Simulation summary

- amorphous In-Ga-Zn oxide (In:Ga:Zn = 1:3:2), In atom (neighbours O at 2.05, 2.10, 2.11, 2.24 and 2.27 Å; nearest metal Ga at 3.03 Å; 4.26 Å from the defect) at an O vacancy (charge +1; the missing O was bonded to 1 In and 2 Zn; nearest metals In at 2.0 Å, Zn at 2.0 Å, Zn at 2.5 Å, In at 3.4 Å and In at 3.4 Å): LAK on r2SCAN geometries (remark: not checked against measurements; a learned potential made the glass; the isotropic part lacks core polarization; this form is never the stable one in HSE06) ¹¹⁵In hyperfine tensor average (A$_{xx}$ + A$_{yy}$ + A$_{zz}$)/3 43.1 MHz, ¹¹⁵In hyperfine coupling tensor principal component (smallest in magnitude) 42.5 MHz, ¹¹⁵In hyperfine interaction along the principal axis of second-strongest coupling 42.9 MHz, A$_{max}$(¹¹⁵In) (hyperfine principal value of largest magnitude) 43.8 MHz
- amorphous In-Ga-Zn-O (In:Ga:Zn = 5:1:3), In atom (neighbours O at 2.08, 2.15, 2.18, 2.22, 2.31 and 2.37 Å; nearest metal Zn at 3.01 Å; 2.67 Å from the defect) at interstitial H (charge 0; as H on metal; nearest metals Zn at 1.7 Å, In at 2.7 Å, In at 2.9 Å, Zn at 2.9 Å and In at 3.5 Å): LAK on r2SCAN geometries (remark: a learned potential made the glass; the structure isn't a minimum in HSE06; the isotropic part lacks core polarization; this form is never the stable one in HSE06) ¹¹⁵In hyperfine tensor average (A$_{xx}$ + A$_{yy}$ + A$_{zz}$)/3 -76.9 MHz, ¹¹⁵In hyperfine coupling tensor principal component (smallest in magnitude) -74.6 MHz, ¹¹⁵In hyperfine interaction along the principal axis of second-strongest coupling -77.3 MHz, A$_{max}$(¹¹⁵In) (hyperfine principal value of largest magnitude) -79.0 MHz
- amorphous In-Ga-Zn-O (In:Ga:Zn = 1:1:2), In atom (neighbours O at 2.05, 2.15, 2.15, 2.26, 2.31 and 2.36 Å; nearest metal Zn at 3.02 Å; 5.19 Å from the defect) at an O vacancy (charge +1; the missing O was bonded to 1 In and 2 Zn; nearest metals Zn at 1.9 Å, In at 2.0 Å, Zn at 2.4 Å, Zn at 2.8 Å and In at 3.4 Å): HSE06 on r2SCAN geometries (remark: not checked against measurements; a learned potential made the glass; this method's Ga and In couplings were 30 to 70% too small in two measured radicals; the isotropic part lacks core polarization; this form is never the stable one in HSE06) ¹¹⁵In hyperfine tensor average (A$_{xx}$ + A$_{yy}$ + A$_{zz}$)/3 131 MHz, ¹¹⁵In hyperfine coupling tensor principal component (smallest in magnitude) 128 MHz, ¹¹⁵In hyperfine interaction along the principal axis of second-strongest coupling 128 MHz, A$_{max}$(¹¹⁵In) (hyperfine principal value of largest magnitude) 136 MHz
- amorphous InGaZnO4 of low density (4.75 g/cm³), In atom (neighbours O at 2.09, 2.11, 2.14, 2.14 and 2.29 Å; nearest metal Ga at 3.08 Å; 3.02 Å from the defect) at an O vacancy (charge +1; the missing O was bonded to 1 Ga and 2 Zn; nearest metals Ga at 1.8 Å, Zn at 2.6 Å, Zn at 2.8 Å, In at 3.0 Å and Ga at 3.7 Å): LAK on r2SCAN geometries (remark: not checked against measurements; a learned potential made the glass; the isotropic part lacks core polarization; this form is never the stable one in HSE06) ¹¹⁵In hyperfine tensor average (A$_{xx}$ + A$_{yy}$ + A$_{zz}$)/3 -32.7 MHz, ¹¹⁵In hyperfine coupling tensor principal component (smallest in magnitude) -30.2 MHz, ¹¹⁵In hyperfine interaction along the principal axis of second-strongest coupling -33.0 MHz, A$_{max}$(¹¹⁵In) (hyperfine principal value of largest magnitude) -34.9 MHz
- amorphous In-Ga-Zn-O (In:Ga:Zn = 1:3:6), In atom (neighbours O at 2.07, 2.16, 2.29 and 2.63 Å; nearest metal Zn at 3.20 Å; 2.04 Å from the defect) with the most spin in its sphere at an O vacancy (charge +1; the missing O was bonded to 1 In and 2 Zn; nearest metals In at 2.0 Å, Zn at 2.5 Å, Zn at 2.9 Å, Zn at 2.9 Å and Zn at 3.0 Å): r²SCAN (remark: not checked against measurements; a learned potential made the glass; it may ionize in a larger cell; this method's Ga and In couplings were 30 to 70% too small in two measured radicals; the isotropic part lacks core polarization; this form is never the stable one in HSE06) ¹¹⁵In hyperfine tensor average (A$_{xx}$ + A$_{yy}$ + A$_{zz}$)/3 5720 MHz, ¹¹⁵In hyperfine coupling tensor principal component (smallest in magnitude) 5644 MHz, ¹¹⁵In hyperfine interaction along the principal axis of second-strongest coupling 5648 MHz, A$_{max}$(¹¹⁵In) (hyperfine principal value of largest magnitude) 5866 MHz
- amorphous In-Ga-Zn oxide (In:Ga:Zn = 1:2:1), In atom (neighbours O at 2.09, 2.14, 2.20, 2.24, 2.24 and 2.34 Å; nearest metal Ga at 2.95 Å; 4.74 Å from the defect) at an O vacancy (charge +1; the missing O was bonded to 1 In, 1 Ga and 1 Zn; nearest metals Ga at 1.9 Å, Zn at 2.0 Å, In at 2.6 Å, In at 3.1 Å and Ga at 3.4 Å): HSE06 on r2SCAN geometries (remark: not checked against measurements; a learned potential made the glass; this method's Ga and In couplings were 30 to 70% too small in two measured radicals; the isotropic part lacks core polarization; this form is never the stable one in HSE06) ¹¹⁵In hyperfine tensor average (A$_{xx}$ + A$_{yy}$ + A$_{zz}$)/3 123 MHz, ¹¹⁵In hyperfine coupling tensor principal component (smallest in magnitude) 120 MHz, ¹¹⁵In hyperfine interaction along the principal axis of second-strongest coupling 120 MHz, A$_{max}$(¹¹⁵In) (hyperfine principal value of largest magnitude) 127 MHz
- amorphous In-Ga-Zn-O (In:Ga:Zn = 2:1:1), In atom (neighbours O at 2.11, 2.16, 2.21, 2.24, 2.27 and 2.30 Å; nearest metal Zn at 3.17 Å; 4.74 Å from the defect) at an O vacancy holding one H (charge 0; as H on metal; the missing O was bonded to 3 In and 1 Zn; nearest metals In at 1.8 Å, Zn at 2.1 Å, In at 2.2 Å, In at 2.4 Å and Ga at 3.3 Å): LAK on r2SCAN geometries (remark: not checked against measurements; a learned potential made the glass; it may ionize in a larger cell; the isotropic part lacks core polarization; this form is never the stable one in HSE06) ¹¹⁵In hyperfine tensor average (A$_{xx}$ + A$_{yy}$ + A$_{zz}$)/3 26.2 MHz, ¹¹⁵In hyperfine coupling tensor principal component (smallest in magnitude) 25.6 MHz, ¹¹⁵In hyperfine interaction along the principal axis of second-strongest coupling 25.8 MHz, A$_{max}$(¹¹⁵In) (hyperfine principal value of largest magnitude) 27.2 MHz
- amorphous In-Ga-Zn-O (In:Ga:Zn = 1:1:4), In atom (neighbours O at 2.09, 2.13, 2.13, 2.14 and 2.18 Å; nearest metal Zn at 3.02 Å; 2.79 Å from the defect) at interstitial H (charge 0; as H on metal; nearest metals Zn at 1.7 Å, In at 2.0 Å, Zn at 2.7 Å, In at 2.8 Å and Zn at 3.2 Å): HSE06 on r2SCAN geometries (remark: a learned potential made the glass; the structure isn't a minimum in HSE06; this method's Ga and In couplings were 30 to 70% too small in two measured radicals; the isotropic part lacks core polarization; this form is never the stable one in HSE06) ¹¹⁵In hyperfine tensor average (A$_{xx}$ + A$_{yy}$ + A$_{zz}$)/3 -54.2 MHz, ¹¹⁵In hyperfine coupling tensor principal component (smallest in magnitude) -52.2 MHz, ¹¹⁵In hyperfine interaction along the principal axis of second-strongest coupling -54.4 MHz, A$_{max}$(¹¹⁵In) (hyperfine principal value of largest magnitude) -55.8 MHz
- amorphous In-Ga-Zn-O (In:Ga:Zn = 3:1:2), In atom (neighbours O at 2.00, 2.08, 2.23, 2.24 and 2.25 Å; nearest metal Zn at 3.13 Å; 2.74 Å from the defect) at interstitial H (charge 0; as H on metal; nearest metals Zn at 1.7 Å, Zn at 1.9 Å, In at 2.7 Å, Ga at 3.1 Å and In at 3.3 Å): r²SCAN (remark: a learned potential made the glass; the structure isn't a minimum in HSE06; this method's Ga and In couplings were 30 to 70% too small in two measured radicals; the isotropic part lacks core polarization; this form is never the stable one in HSE06) ¹¹⁵In hyperfine tensor average (A$_{xx}$ + A$_{yy}$ + A$_{zz}$)/3 -42.7 MHz, ¹¹⁵In hyperfine coupling tensor principal component (smallest in magnitude) -41.4 MHz, ¹¹⁵In hyperfine interaction along the principal axis of second-strongest coupling -42.3 MHz, A$_{max}$(¹¹⁵In) (hyperfine principal value of largest magnitude) -44.5 MHz
- amorphous indium gallium oxide with an atomic In:Ga ratio of 1:1, In atom (neighbours O at 2.12, 2.15, 2.18, 2.20, 2.26 and 2.34 Å; nearest metal Ga at 3.05 Å; 4.8 Å from the defect) at an O vacancy (charge +1; the missing O was bonded to 1 In and 2 Ga; nearest metals Ga at 1.7 Å, Ga at 1.8 Å, In at 2.5 Å, In at 3.5 Å and In at 3.8 Å): HSE06 on r2SCAN geometries (remark: not checked against measurements; a learned potential made the glass; this method's Ga and In couplings were 30 to 70% too small in two measured radicals; the isotropic part lacks core polarization; this form is never the stable one in HSE06) ¹¹⁵In hyperfine tensor average (A$_{xx}$ + A$_{yy}$ + A$_{zz}$)/3 65.2 MHz, ¹¹⁵In hyperfine coupling tensor principal component (smallest in magnitude) 63.3 MHz, ¹¹⁵In hyperfine interaction along the principal axis of second-strongest coupling 63.7 MHz, A$_{max}$(¹¹⁵In) (hyperfine principal value of largest magnitude) 68.7 MHz
- amorphous In-Ga-Zn-O (In:Ga:Zn = 10:1:1), In atom (neighbours O at 2.06, 2.08, 2.11, 2.11 and 2.25 Å; nearest metal In at 3.20 Å; 5.09 Å from the defect) at an O vacancy (charge +1; the missing O was bonded to 3 In and 1 Ga; nearest metals Ga at 1.9 Å, In at 2.3 Å, In at 2.5 Å, In at 2.8 Å and In at 3.5 Å): LAK on r2SCAN geometries (remark: not checked against measurements; a learned potential made the glass; the isotropic part lacks core polarization; this form is never the stable one in HSE06) ¹¹⁵In hyperfine tensor average (A$_{xx}$ + A$_{yy}$ + A$_{zz}$)/3 110 MHz, ¹¹⁵In hyperfine coupling tensor principal component (smallest in magnitude) 106 MHz, ¹¹⁵In hyperfine interaction along the principal axis of second-strongest coupling 107 MHz, A$_{max}$(¹¹⁵In) (hyperfine principal value of largest magnitude) 117 MHz
- amorphous In-Ga-Zn-O (In:Ga:Zn = 4:1:1), In atom (neighbours O at 2.02, 2.12, 2.25 and 2.43 Å; H at 1.80 Å; nearest metal In at 3.27 Å; 1.8 Å from the defect) at an O vacancy holding one H (charge 0; as H on metal; the missing O was bonded to 3 In and 1 Ga; nearest metals In at 2.1 Å, In at 2.4 Å, Ga at 2.6 Å, In at 3.0 Å and In at 3.0 Å): HSE06 on r2SCAN geometries (remark: not checked against measurements; a learned potential made the glass; this method's Ga and In couplings were 30 to 70% too small in two measured radicals; the isotropic part lacks core polarization; this form is never the stable one in HSE06) ¹¹⁵In hyperfine tensor average (A$_{xx}$ + A$_{yy}$ + A$_{zz}$)/3 128 MHz, ¹¹⁵In hyperfine coupling tensor principal component (smallest in magnitude) 121 MHz, ¹¹⁵In hyperfine interaction along the principal axis of second-strongest coupling 121 MHz, A$_{max}$(¹¹⁵In) (hyperfine principal value of largest magnitude) 141 MHz
- amorphous indium gallium oxide with an atomic In:Ga ratio of 3:1, In atom (neighbours O at 2.04, 2.10, 2.16, 2.22 and 2.34 Å; nearest metal Ga at 3.16 Å; 2.38 Å from the defect) at an O vacancy (charge +1; the missing O was bonded to 3 In and 1 Ga; nearest metals Ga at 1.8 Å, In at 2.3 Å, In at 2.4 Å, In at 3.2 Å and In at 3.7 Å): HSE06 on r2SCAN geometries (remark: not checked against measurements; a learned potential made the glass; it may ionize in a larger cell; this method's Ga and In couplings were 30 to 70% too small in two measured radicals; the isotropic part lacks core polarization; this form is never the stable one in HSE06) ¹¹⁵In hyperfine tensor average (A$_{xx}$ + A$_{yy}$ + A$_{zz}$)/3 307 MHz, ¹¹⁵In hyperfine coupling tensor principal component (smallest in magnitude) 297 MHz, ¹¹⁵In hyperfine interaction along the principal axis of second-strongest coupling 299 MHz, A$_{max}$(¹¹⁵In) (hyperfine principal value of largest magnitude) 326 MHz
- amorphous In-Ga-Zn oxide (In:Ga:Zn = 3:1:1), In atom (neighbours O at 2.11, 2.16, 2.17, 2.17, 2.22 and 2.35 Å; nearest metal Zn at 2.95 Å; 3.39 Å from the defect) at an O vacancy holding one H (charge 0; as H on metal; the missing O was bonded to 3 In and 1 Ga; nearest metals Ga at 1.6 Å, In at 2.3 Å, In at 2.5 Å, In at 3.6 Å and Ga at 3.8 Å): LAK on r2SCAN geometries (remark: not checked against measurements; a learned potential made the glass; it may ionize in a larger cell; the isotropic part lacks core polarization; this form is never the stable one in HSE06) ¹¹⁵In hyperfine tensor average (A$_{xx}$ + A$_{yy}$ + A$_{zz}$)/3 86.0 MHz, ¹¹⁵In hyperfine coupling tensor principal component (smallest in magnitude) 81.0 MHz, ¹¹⁵In hyperfine interaction along the principal axis of second-strongest coupling 82.0 MHz, A$_{max}$(¹¹⁵In) (hyperfine principal value of largest magnitude) 96.0 MHz
- amorphous In-Ga-Zn-O (In:Ga:Zn = 2:1:3), In atom (neighbours O at 2.10, 2.15, 2.16, 2.24, 2.25 and 2.61 Å; nearest metal Zn at 3.07 Å; 4.89 Å from the defect) at an O vacancy (charge +1; the missing O was bonded to 1 In and 2 Zn; nearest metals In at 1.4 Å, Zn at 2.5 Å, Zn at 2.8 Å, In at 3.0 Å and Zn at 3.2 Å): HSE06 on r2SCAN geometries (remark: not checked against measurements; a learned potential made the glass; this method's Ga and In couplings were 30 to 70% too small in two measured radicals; the isotropic part lacks core polarization; this form is never the stable one in HSE06) ¹¹⁵In hyperfine tensor average (A$_{xx}$ + A$_{yy}$ + A$_{zz}$)/3 44.1 MHz, ¹¹⁵In hyperfine coupling tensor principal component (smallest in magnitude) 43.3 MHz, ¹¹⁵In hyperfine interaction along the principal axis of second-strongest coupling 43.4 MHz, A$_{max}$(¹¹⁵In) (hyperfine principal value of largest magnitude) 45.8 MHz
- amorphous indium zinc oxide with an atomic In:Zn ratio of 1:5, In atom (neighbours O at 2.07, 2.08, 2.12, 2.20 and 2.21 Å; nearest metal Zn at 2.89 Å; 4.27 Å from the defect) at interstitial H (charge 0; as H on metal; nearest metals Zn at 1.7 Å, Zn at 1.7 Å, In at 2.8 Å, Zn at 3.0 Å and In at 3.0 Å): r²SCAN (remark: a learned potential made the glass; the structure isn't a minimum in HSE06; this method's Ga and In couplings were 30 to 70% too small in two measured radicals; the isotropic part lacks core polarization; this form is never the stable one in HSE06) ¹¹⁵In hyperfine tensor average (A$_{xx}$ + A$_{yy}$ + A$_{zz}$)/3 -37.8 MHz, ¹¹⁵In hyperfine coupling tensor principal component (smallest in magnitude) -34.6 MHz, ¹¹⁵In hyperfine interaction along the principal axis of second-strongest coupling -38.6 MHz, A$_{max}$(¹¹⁵In) (hyperfine principal value of largest magnitude) -40.2 MHz
- amorphous indium zinc oxide with an atomic In:Zn ratio of 1:2, metal with the most spin at an O vacancy holding one H (charge 0; with one electron trapped on metals): HSE06 on r2SCAN geometries (remark: not checked against measurements; a learned potential made the glass; this method's Ga and In couplings were 30 to 70% too small in two measured radicals; the isotropic part lacks core polarization; such forms are almost never the stable ones; some sites may ionize in a larger cell) isotropic ¹¹⁵In hyperfine coupling (mean over 4 sites where that is In) 3127 MHz, minimum isotropic ¹¹⁵In hyperfine coupling constant among 4 sites where that atom is In 1998 MHz, A$_{iso}$(¹¹⁵In) (max. of 4 sites where that metal is In) 5795 MHz, scatter (1σ) of the isotropic ¹¹⁵In hyperfine coupling (over 4 sites where that is In) 1802 MHz
- amorphous In-Ga-Zn-O (In:Ga:Zn = 2:3:1), In atom (neighbours O at 2.07, 2.13, 2.13, 2.19 and 2.48 Å; nearest metal Ga at 3.09 Å; 4.04 Å from the defect) at an O vacancy holding two H (charge +1; as H2; the missing O was bonded to 1 In, 2 Ga and 1 Zn; nearest metals Ga at 2.1 Å, Ga at 2.3 Å, In at 2.4 Å, Zn at 2.8 Å and Ga at 3.4 Å): HSE06 on r2SCAN geometries (remark: not checked against measurements; a learned potential made the glass; this method's Ga and In couplings were 30 to 70% too small in two measured radicals; the isotropic part lacks core polarization; this form is never the stable one in HSE06) ¹¹⁵In hyperfine tensor average (A$_{xx}$ + A$_{yy}$ + A$_{zz}$)/3 83.0 MHz, ¹¹⁵In hyperfine coupling tensor principal component (smallest in magnitude) 82.0 MHz, ¹¹⁵In hyperfine interaction along the principal axis of second-strongest coupling 82.0 MHz, A$_{max}$(¹¹⁵In) (hyperfine principal value of largest magnitude) 84.0 MHz
- amorphous In-Ga oxide (In:Ga = 1:5), In atom (neighbours O at 2.13, 2.14, 2.16, 2.17, 2.22 and 2.43 Å; nearest metal Ga at 3.06 Å; 3.64 Å from the defect) at an O vacancy (charge +1; the missing O was bonded to 3 Ga; nearest metals Ga at 1.5 Å, Ga at 2.4 Å, Ga at 2.7 Å, Ga at 2.8 Å and Ga at 3.1 Å): HSE06 on r2SCAN geometries (remark: not checked against measurements; a learned potential made the glass; it may ionize in a larger cell; this method's Ga and In couplings were 30 to 70% too small in two measured radicals; the isotropic part lacks core polarization; this form is never the stable one in HSE06) ¹¹⁵In hyperfine tensor average (A$_{xx}$ + A$_{yy}$ + A$_{zz}$)/3 126 MHz, ¹¹⁵In hyperfine coupling tensor principal component (smallest in magnitude) 123 MHz, ¹¹⁵In hyperfine interaction along the principal axis of second-strongest coupling 124 MHz, A$_{max}$(¹¹⁵In) (hyperfine principal value of largest magnitude) 130 MHz
- amorphous indium zinc oxide with an atomic In:Zn ratio of 1:1, In atom (neighbours O at 2.06, 2.15, 2.18, 2.23 and 2.26 Å; nearest metal Zn at 3.03 Å; 2.23 Å from the defect) at an O vacancy (charge +1; the missing O was bonded to 2 In and 1 Zn; nearest metals In at 2.0 Å, Zn at 2.1 Å, In at 2.2 Å, In at 3.1 Å and In at 3.3 Å): LAK on r2SCAN geometries (remark: not checked against measurements; a learned potential made the glass; it may ionize in a larger cell; the isotropic part lacks core polarization; this form is never the stable one in HSE06) ¹¹⁵In hyperfine tensor average (A$_{xx}$ + A$_{yy}$ + A$_{zz}$)/3 134 MHz, ¹¹⁵In hyperfine coupling tensor principal component (smallest in magnitude) 123 MHz, ¹¹⁵In hyperfine interaction along the principal axis of second-strongest coupling 125 MHz, A$_{max}$(¹¹⁵In) (hyperfine principal value of largest magnitude) 154 MHz
- amorphous In-Ga-Zn oxide (In:Ga:Zn = 4:2:3), In atom (neighbours O at 2.15, 2.17 and 2.18 Å; H at 1.96 Å; nearest metal In at 2.99 Å; 1.79 Å from the defect) with the most spin in its sphere at an O vacancy holding one H (charge 0; as H on metal; the missing O was bonded to 2 In and 1 Zn; nearest metals In at 1.8 Å, Zn at 2.0 Å, In at 2.2 Å, In at 3.5 Å and Ga at 3.5 Å): r²SCAN (remark: not checked against measurements; a learned potential made the glass; it may ionize in a larger cell; this method's Ga and In couplings were 30 to 70% too small in two measured radicals; the isotropic part lacks core polarization; this form is never the stable one in HSE06) ¹¹⁵In hyperfine tensor average (A$_{xx}$ + A$_{yy}$ + A$_{zz}$)/3 2390 MHz, ¹¹⁵In hyperfine coupling tensor principal component (smallest in magnitude) 2317 MHz, ¹¹⁵In hyperfine interaction along the principal axis of second-strongest coupling 2328 MHz, A$_{max}$(¹¹⁵In) (hyperfine principal value of largest magnitude) 2524 MHz
- amorphous indium gallium oxide with an atomic In:Ga ratio of 2:1, In atom (neighbours O at 2.09, 2.12, 2.16, 2.23 and 2.24 Å; nearest metal Ga at 3.16 Å; 4.3 Å from the defect) at an O vacancy (charge +1; the missing O was bonded to 1 In and 2 Ga; nearest metals Ga at 1.8 Å, Ga at 2.1 Å, In at 2.3 Å, In at 3.1 Å and In at 3.5 Å): LAK on r2SCAN geometries (remark: not checked against measurements; a learned potential made the glass; it may ionize in a larger cell; the isotropic part lacks core polarization; this form is never the stable one in HSE06) ¹¹⁵In hyperfine tensor average (A$_{xx}$ + A$_{yy}$ + A$_{zz}$)/3 78.0 MHz, ¹¹⁵In hyperfine coupling tensor principal component (smallest in magnitude) 77.0 MHz, ¹¹⁵In hyperfine interaction along the principal axis of second-strongest coupling 78.0 MHz, A$_{max}$(¹¹⁵In) (hyperfine principal value of largest magnitude) 80.0 MHz